According to DFT (r2SCAN), Al₃Pt₂ (space group P3̄m1) has a bulk density of states at the Fermi level of 0.167 states/(eV atom).